First-principles data

| crystal | symmetry | system | theory | result |
|---|---|---|---|---|
| rhombohedral antimony telluride | R-3m | W interstitial | r2SCAN+rVV10 | QTAIM charge of the W atom with the defect in the 0 charge state 0.53 e |
| luzonite Ga3AlAs4 | - | W interstitial, chemically ordered alloy | DFT (r2SCAN) | QTAIM charge of the W atom with the defect in the +2 charge state 0.49 e; QTAIM charge of the W atom with the defect in the +1 charge state 0.33 e; QTAIM charge of the W atom with the defect in the 0 charge state 0.17 e |